First-principles data

Task: estimate the r²SCAN+rVV10 result for monoclinic Ba2PbSbAs (#11).
Answer: centre of gravity of the occupied As 4p states with respect to the top of the valence band -1.44 eV

Task: estimate the DFT (r2SCAN) result for RaLa2CoS5 (I4/mcm).
Answer: centre of gravity of the occupied S 3p states with respect to the top of the valence band -2.31 eV

Q: What does r²SCAN+U give for trigonal RbAgNpCl6 (#163)?
A: The centre of gravity of the occupied Np 5f states with respect to the top of the valence band is -1.51 eV, the Cl 3p electron count per atom (filled states) is 5.4 and the centre of gravity of the occupied Cl 3p states with respect to the top of the valence band is -2.40 eV.

Q: What does r²SCAN+rVV10 give for trigonal RbNaPbCl6 (#149)?
A: The centre of gravity of the occupied Cl 3p states with respect to the top of the valence band is -0.82 eV.

Task: estimate the r²SCAN+rVV10 result for rhombohedral perovskite CsGeBr3.
Answer: centre of gravity of the occupied Br 4p states with respect to the top of the valence band -3.33 eV

Q: What does r²SCAN+rVV10 give for orthorhombic Ba2LaInS5 (#36)?
A: The centre of gravity of the occupied In 5s states with respect to the top of the valence band is -5.86 eV, the In 5p electron count per atom (filled states) is 1.6, the S 3p electron count per atom (filled states) is 5.0 and the centre of gravity of the occupied S 3p states with respect to the top of the valence band is -1.30 eV.

Q: What does DFT (r2SCAN) give for orthorhombic LaMg3As3 (#62)?
A: The centre of gravity of the occupied As 4p states with respect to the top of the valence band is -1.99 eV.

Task: estimate the r²SCAN+U+rVV10 result for triclinic KGe2VCl8 (#2).
Answer: centre of gravity of the occupied V 3d states with respect to the top of the valence band -2.18 eV, Cl 3p electron count per atom (filled states) 5.4 and centre of gravity of the occupied Cl 3p states with respect to the top of the valence band -2.75 eV

Q: What does r²SCAN+U give for triclinic Rb2SrPuBr8 (#2)?
A: The centre of gravity of the occupied Br 4p states with respect to the top of the valence band is -1.19 eV.

Task: estimate the r²SCAN+rVV10 result for rhombohedral K2LaInI6 (#146).
Answer: centre of gravity of the occupied In 5s states with respect to the top of the valence band -2.61 eV, In 5p electron count per atom (filled states) 1.0, I 5p electron count per atom (filled states) 5.4 and centre of gravity of the occupied I 5p states with respect to the top of the valence band -1.86 eV

Q: What does r²SCAN+rVV10 give for monoclinic BaTeSe3 (#11)?
A: The centre of gravity of the occupied Se 4p states with respect to the top of the valence band is -1.84 eV.

Q: What does r²SCAN+rVV10 give for monoclinic Bi3PS3 (#11)?
A: The centre of gravity of the occupied S 3p states with respect to the top of the valence band is -2.51 eV.